Calculated properties

When the reaction acac* → CH3C(CH)O* + CH3CO* on Al-terminated RuAl(100) (acac: acetylacetonate) is calculated with harmonic transition-state theory on RPBE//rev-vdW-DF2, the log₁₀ of the forward rate constant k_f (s⁻¹) at 200 °C is 9.4, the log₁₀ of the forward rate constant k_f (s⁻¹) at 300 °C is 10.0, the log₁₀ of the forward rate constant k_f (s⁻¹) at 400 °C is 10.5 and the log10 k_b (s⁻¹ per site, unit coverages) at 300 °C is 7.8.

We ran harmonic transition-state theory on rev-vdW-DF2 on the reaction HN(CH3)2* → N(CH3)2* + H* on Si-terminated ZrSi2(021) (axes c < a < b) (remark: this method missed its lab check on barriers) and found that its log₁₀ of the forward rate constant k_f (s⁻¹) at 200 °C is 6.8, its log₁₀ of the forward rate constant k_f (s⁻¹) at 300 °C is 7.9, its log₁₀ of the forward rate constant k_f (s⁻¹) at 400 °C is 8.7, its log10 k_b (s⁻¹ per site, unit coverages) at 300 °C is -0.7 and its reactive sticking coefficient at 300 °C (log10) is -0.7.

We ran harmonic transition-state theory on rev-vdW-DF2 on c-[C(CHC)CH(O)CHCCHCH]* + O* → c-[C(CHC)CH(O)CHCCCH]* + OH* on Ru(10-11) (remark: this method missed its lab check on barriers) and found that its 200 °C forward rate constant per site at unit coverages, log10(k/s⁻¹) is -6.6, its 300 °C forward rate constant per site at unit coverages, log10(k/s⁻¹) is -3.1, its 400 °C forward rate constant per site at unit coverages, log10(k/s⁻¹) is -0.7 and its log10 k_b (s⁻¹ per site, unit coverages) at 300 °C is 1.6.

We ran harmonic transition-state theory on optB88-vdW//rev-vdW-DF2 on splitting of CH2C(O)O* into co-products CH2* and CO2* on the (111) face of copper (remark: the same calculation in rev-vdW-DF2 missed its lab check on barriers) and found that its log₁₀ of the forward rate constant k_f (s⁻¹) at 200 °C is 3.1, its log₁₀ of the forward rate constant k_f (s⁻¹) at 300 °C is 5.1, its log₁₀ of the forward rate constant k_f (s⁻¹) at 400 °C is 6.5 and its log10 k_b (s⁻¹ per site, unit coverages) at 300 °C is 6.2.

When the reaction Ti(C2H5)F3* → Ti(C2H4)F3* + H* on Al-terminated γ-TiAl(110) is calculated with harmonic transition-state theory on RPBE//rev-vdW-DF2 (remark: the barrier may be too low, as DFT didn't follow the whole path), the log₁₀ of the forward rate constant k_f (s⁻¹) at 200 °C is 6.7, the log₁₀ of the forward rate constant k_f (s⁻¹) at 300 °C is 7.8, the log₁₀ of the forward rate constant k_f (s⁻¹) at 400 °C is 8.6 and the log10 k_b (s⁻¹ per site, unit coverages) at 300 °C is 10.5.

We ran harmonic transition-state theory on rev-vdW-DF2 on the reaction EtCpH* → (EtCp)* + H* on Ir(111) (EtCpH: 1-ethylcyclopentadiene) (remark: this method missed its lab check on barriers) and found that its log₁₀ of the forward rate constant k_f (s⁻¹) at 200 °C is 7.4, its log₁₀ of the forward rate constant k_f (s⁻¹) at 300 °C is 8.4, its log₁₀ of the forward rate constant k_f (s⁻¹) at 400 °C is 9.2, its log10 k_b (s⁻¹ per site, unit coverages) at 300 °C is 3.7 and its reactive sticking coefficient at 300 °C (log10) is 0.0.

When SiH2Cl_ads → SiH2_ads + Cl_ads on silicon-terminated TiSi2(111) with the C54 structure is calculated with harmonic transition-state theory on RPBE//rev-vdW-DF2, the log₁₀ of the forward rate constant k_f (s⁻¹) at 200 °C is 11.6, the log₁₀ of the forward rate constant k_f (s⁻¹) at 300 °C is 11.7, the log₁₀ of the forward rate constant k_f (s⁻¹) at 400 °C is 11.8 and the log10 k_b (s⁻¹ per site, unit coverages) at 300 °C is 12.0.

When the reaction Pt(MeCp)(CH3)3* → Pt(MeCp)(CH3)2* + CH3* on Si-terminated PtSi(011) (axes b < a < c) is calculated with harmonic transition-state theory on optB88-vdW//rev-vdW-DF2 (remark: the same calculation in rev-vdW-DF2 missed its lab check on barriers), the log₁₀ of the forward rate constant k_f (s⁻¹) at 200 °C is 7.5, the log₁₀ of the forward rate constant k_f (s⁻¹) at 300 °C is 8.4, the log₁₀ of the forward rate constant k_f (s⁻¹) at 400 °C is 9.1, the log10 k_b (s⁻¹ per site, unit coverages) at 300 °C is -15.3 and the reactive sticking coefficient at 300 °C (log10) is -0.6.